Calculated properties

| compound | symmetry | case | theory | remark | result |
|---|---|---|---|---|---|
| ordered Hf0.5Zr0.5O2 | P-1 | Pb dopant on a Hf site (Pb_{Hf}), an ordered alloy, in the growth that favours it most, with chemical potentials relative to the elements of -1.39 eV for Pb and -9.21 eV for Hf | r2SCAN with HSE06 band edges | not checked against measurements | defect formation energy of the 0 charge state for E_F at the valence band edge 1.15 eV; defect formation energy of the -1 charge state for E_F at the valence band edge 4.28 eV; defect formation energy of the -2 charge state for E_F at the valence band edge 7.21 eV; formation energy with the Fermi level at midgap 1.15 eV |
| 1T-hafnium disulfide | - | In dopant on a Hf site (In_{Hf}), in the growth that favours it most, with chemical potentials relative to the elements of -1.7 eV for In and -5.1 eV for Hf | r2SCAN+rVV10 with HSE06 band edges | not checked against measurements | defect formation energy of the +1 charge state for E_F at the valence band edge 1.94 eV; defect formation energy of the -1 charge state for E_F at the valence band edge 1.68 eV; formation energy with the Fermi level at midgap 0.75 eV |
| 3R-MoS2 | R3m | C on S's site, on the 3a site with 3 Mo neighbours at a mean 2.40 Å, in the growth that favours it most, with chemical potentials relative to the elements of 0 eV for C and -1.3 eV for S | r2SCAN+rVV10 with HSE06 band edges | not checked against measurements | defect formation energy of the 0 charge state for E_F at the valence band edge 2.57 eV; defect formation energy of the -1 charge state for E_F at the valence band edge 3.25 eV; defect formation energy of the -2 charge state for E_F at the valence band edge 4.68 eV; formation energy with the Fermi level at midgap 2.54 eV |
| boron nitride | F-43m | Na in an interstitial position (Na_{i}), in the growth that favours it most, with chemical potentials relative to the elements of 0 eV for Na | r2SCAN with HSE06 band edges | a lower state may be missing; not checked against measurements | defect formation energy of the +1 charge state for E_F at the valence band edge 10.52 eV; defect formation energy of the 0 charge state for E_F at the valence band edge 15.30 eV; formation energy with the Fermi level at midgap 13.42 eV |
| trigonal Te | P3121 | interstitial Cl, in the growth that favours it most, with chemical potentials relative to the elements of -1.2 eV for Cl | r2SCAN+rVV10 with HSE06 band edges | an unsure finite-size correction; a lower state may be missing; not converged with the cell's size; not checked against measurements | defect formation energy of the +1 charge state for E_F at the valence band edge 1.39 eV; defect formation energy of the -1 charge state for E_F at the valence band edge 2.44 eV; formation energy with the Fermi level at midgap 1.69 eV |
| PZT 50/50 | R3m | Mo dopant on a Zr site (Mo_{Zr}), in the growth that favours it most, with chemical potentials relative to the elements of -1.9 eV for Mo and -6.26 eV for Zr | r2SCAN with HSE06 band edges | not checked against measurements | defect formation energy of the +2 charge state for E_F at the valence band edge -4.18 eV; defect formation energy of the +1 charge state for E_F at the valence band edge -1.75 eV; defect formation energy of the 0 charge state for E_F at the valence band edge 0.87 eV; defect formation energy of the -1 charge state for E_F at the valence band edge 3.52 eV; formation energy with the Fermi level at midgap -0.30 eV |
| zinc-blende BP | F-43m | W on B's site, in the growth that favours it most, with chemical potentials relative to the elements of -0.43 eV for W and -0.56 eV for B | r2SCAN with HSE06 band edges | not converged with the cell's size; not checked against measurements | defect formation energy of the +2 charge state for E_F at the valence band edge 5.36 eV; defect formation energy of the +1 charge state for E_F at the valence band edge 4.87 eV; defect formation energy of the 0 charge state for E_F at the valence band edge 5.76 eV; defect formation energy of the -1 charge state for E_F at the valence band edge 7.28 eV; formation energy with the Fermi level at midgap 5.76 eV |
| zinc-blende indium arsenide | - | Sn dopant on an As site (Sn_{As}), in the growth that favours it most, with chemical potentials relative to the elements of 0 eV for Sn and -0.72 eV for As | r2SCAN+rVV10 with HSE06 band edges | not checked against measurements | defect formation energy of the 0 charge state for E_F at the valence band edge 1.01 eV; defect formation energy of the -1 charge state for E_F at the valence band edge 1.42 eV; formation energy with the Fermi level at midgap 1.01 eV |
| diamond cubic silicon | - | substitutional Co (Co_{Si}), in the growth that favours it most, with chemical potentials relative to the elements of -1.23 eV for Co and 0 eV for Si | r2SCAN with HSE06 band edges | not checked against measurements | defect formation energy of the +1 charge state for E_F at the valence band edge 2.87 eV; defect formation energy of the 0 charge state for E_F at the valence band edge 3.21 eV; defect formation energy of the -1 charge state for E_F at the valence band edge 4.16 eV; defect formation energy of the -2 charge state for E_F at the valence band edge 5.50 eV; formation energy with the Fermi level at midgap 3.21 eV |
| zirconium silicate | I4_1/amd | Mg dopant on a Zr site (Mg_{Zr}), in the growth that favours it most, with chemical potentials relative to the elements of -5.19 eV for Mg and -9.29 eV for Zr | r2SCAN with HSE06 band edges + a polaron self-interaction correction | not checked against measurements | defect formation energy of the -1 charge state for E_F at the valence band edge 5.66 eV |
| zirconia | Pca2_1 | N in an interstitial position (N_{i}), with the pure elements as reservoirs | HSE06 | a lower state may be missing; not checked against measurements | defect formation energy of the -3 charge state for E_F at the valence band edge 14.47 eV |
| ferroelectric lithium niobate | - | Mg dopant on a Li site (Mg_{Li}), in the growth that favours it most, with chemical potentials relative to the elements of -2.48 eV for Mg and -1.76 eV for Li | r2SCAN with HSE06 band edges | not checked against measurements | defect formation energy of the +1 charge state for E_F at the valence band edge -3.90 eV; formation energy with the Fermi level at midgap -1.39 eV |
| sapphire (alumina) | - | Pd dopant on an Al site (Pd_{Al}), in the growth that favours it most, with chemical potentials relative to the elements of -0.09 eV for Pd and -6.62 eV for Al | r2SCAN with HSE06 band edges | not checked against measurements | defect formation energy of the +1 charge state for E_F at the valence band edge -1.22 eV; defect formation energy of the 0 charge state for E_F at the valence band edge 1.99 eV; defect formation energy of the -1 charge state for E_F at the valence band edge 5.89 eV; defect formation energy of the -2 charge state for E_F at the valence band edge 11.93 eV; formation energy with the Fermi level at midgap 1.84 eV |
| corundum-type gallium oxide | - | P dopant on an O site (P_{O}), in the growth that favours it most, with chemical potentials relative to the elements of -0.71 eV for P and -3.23 eV for O | r2SCAN with HSE06 band edges | not checked against measurements | defect formation energy of the +3 charge state for E_F at the valence band edge -4.19 eV; defect formation energy of the +2 charge state for E_F at the valence band edge -0.65 eV; defect formation energy of the +1 charge state for E_F at the valence band edge 1.61 eV; defect formation energy of the 0 charge state for E_F at the valence band edge 5.12 eV; defect formation energy of the -1 charge state for E_F at the valence band edge 8.24 eV |
| 2H-tungsten disulfide | - | Bi dopant on a S site (Bi_{S}), in the growth that favours it most, with chemical potentials relative to the elements of 0 eV for Bi and -1.37 eV for S | r2SCAN+rVV10 with HSE06 band edges | not converged with the cell's size; the defect may not keep this charge in a larger cell; not checked against measurements | defect formation energy of the +1 charge state for E_F at the valence band edge 2.13 eV |
| zinc-blende gallium arsenide | F-43m | N in an interstitial position (N_{i}), in the growth that favours it most, with chemical potentials relative to the elements of -1.03 eV for N | r2SCAN with HSE06 band edges + a polaron self-interaction correction | a lower state may be missing; not checked against measurements | defect formation energy of the 0 charge state for E_F at the valence band edge 3.90 eV; formation energy with the Fermi level at midgap 3.90 eV |
| C-type dysprosium oxide | - | Na in an interstitial position (Na_{i}), in the growth that favours it most, with chemical potentials relative to the elements of 0 eV for Na | r2SCAN with HSE06 band edges | a lower state may be missing; the guest's 4f shell is frozen; not checked against measurements | defect formation energy of the +1 charge state for E_F at the valence band edge -2.25 eV; formation energy with the Fermi level at midgap 0.48 eV |
| monoclinic HfO2 | P21/c | Y on Hf's site, in the growth that favours it most, with chemical potentials relative to the elements of -8.29 eV for Y and -9.21 eV for Hf | r2SCAN with HSE06 band edges + a polaron self-interaction correction | not checked against measurements | defect formation energy of the 0 charge state for E_F at the valence band edge 2.01 eV |
| wurtzite CdSe | P63mc | interstitial Na, in the growth that favours it most, with chemical potentials relative to the elements of -1.27 eV for Na | r2SCAN+rVV10 with HSE06 band edges | a lower state may be missing; not checked against measurements | defect formation energy of the +1 charge state for E_F at the valence band edge -1.06 eV; formation energy with the Fermi level at midgap -0.27 eV |
| diamond (carbon) | - | Mo in an interstitial position (Mo_{i}), in the growth that favours it most, with chemical potentials relative to the elements of -0.43 eV for Mo | r2SCAN with HSE06 band edges | a lower state may be missing; not converged with the cell's size; not checked against measurements | defect formation energy of the +1 charge state for E_F at the valence band edge 18.88 eV; defect formation energy of the 0 charge state for E_F at the valence band edge 19.82 eV; defect formation energy of the -1 charge state for E_F at the valence band edge 24.79 eV; formation energy with the Fermi level at midgap 19.82 eV |
| α-tin monoxide | - | In dopant on a Sn site (In_{Sn}), in the growth that favours it most, with chemical potentials relative to the elements of -0.38 eV for In and 0 eV for Sn | r2SCAN+rVV10 with HSE06 band edges | an unsure finite-size correction; not checked against measurements | defect formation energy of the -1 charge state for E_F at the valence band edge 0.69 eV; formation energy with the Fermi level at midgap 0.56 eV |
| ordered In0.125Al0.875N | Cm | Fe dopant on an In site (Fe_{In}), an ordered alloy, with chemical potentials relative to the elements of -0.05 eV for Fe and 0 eV for In | r2SCAN with HSE06 band edges | an unsure finite-size correction; not checked against measurements | defect formation energy of the -2 charge state for E_F at the valence band edge 9.06 eV |
| zinc-blende InP | F-43m | F on P's site, in the growth that favours it most, with chemical potentials relative to the elements of -3.79 eV for F and -0.71 eV for P | r2SCAN+rVV10 with HSE06 band edges | not checked against measurements | defect formation energy of the 0 charge state for E_F at the valence band edge 1.51 eV; defect formation energy of the -1 charge state for E_F at the valence band edge 3.26 eV; defect formation energy of the -2 charge state for E_F at the valence band edge 4.92 eV; formation energy with the Fermi level at midgap 1.51 eV |
| Al7BN8 | Cm | W dopant on an Al site (W_{Al}), an ordered alloy, on the 4b site with 4 N neighbours at a mean 1.90 Å, with the pure elements as reservoirs | HSE06 | a hybrid suits this metal reservoir poorly; not checked against measurements | defect formation energy of the -1 charge state for E_F at the valence band edge 9.57 eV; defect formation energy of the -2 charge state for E_F at the valence band edge 14.12 eV |